Simulation summary

At the HISS level, an O vacancy near the interface of amorphous Al2O3 on amorphous SiO2 (4.7 Å into the amorphous SiO2 from interface 1, at a site bonded to 2 Si) (remark: one site in one model; the same calculation in HSE06 missed its lab check) shows an E(+2/0) − EV, with EV of amorphous Al2O3 of 2.83 eV.